| Formula | Case | Theory | Remark | Change in work function after coating (Δφ) [eV] |
|---|---|---|---|---|
| bare Cu(111) | ordered monolayer of the carboxylic acid C5H10O2 (R-COOH → RCOO* + ½ H2, R = butyl), 4.55 molecules per nm², 1 per cell | BEEF-vdW on rev-vdW-DF2 geometries | this kind of calculation missed its lab check; such changes were mostly too negative | -0.91 |